Crystal  Space group  System  Method  Remark  Highest optical phonon frequency at Γ [cm^-1]
MoTi<sub>2</sub>Mg  P4/mmm  -  PET-OMat-S (machine-learned potential)  without LO-TO splitting  280
MnPd2In  Fm-3m  at 2.5 GPa  DFT-HSE06  without LO-TO splitting  189